Q: What does r2SCAN+rVV10 give for NH2 adsorbed on α-cristobalite SiO2(101) with 4.9 OCH3 per nm² (coverage 0.61 per nm², intact) (remark: at best metastable, as a reacted form is lower in r2SCAN+rVV10)?
A: The shortest hydrogen bond (N-H···O, from the adsorbate's H to the acceptor) is 2.19 Å and the largest change in N-H bond length on adsorption is 0.002 Å.

Q: What does r2SCAN+rVV10 give for EtSH adsorbed on GaAs(110), with one OH on each top Ga and one H on each top As (coverage 0.74 per nm², intact) (remark: the surface is metastable, as it has a lower form; at best metastable, as a reacted form is lower in r2SCAN+rVV10)?
A: The shortest hydrogen bond (S-H···O, from the adsorbate's H to the acceptor) is 1.99 Å and the largest change in S-H bond length on adsorption is 0.015 Å.

Task: estimate the r2SCAN+rVV10 result for SiMe3(NMe2) adsorbed on hydroxylated α-Al2O3(1-102), with 4.1 terminal OH and 4.1 bridging OH per nm² (molecularly adsorbed at 0.82 per nm²).
Answer: shortest hydrogen bond (O-H···N, from the surface's H to the acceptor) 1.80 Å and largest change in Si-N bond length on adsorption 0.020 Å